Calculated properties

K2CeO3 [C2/m]
functional: DFT-HSE06
computed band gap: 4.20 eV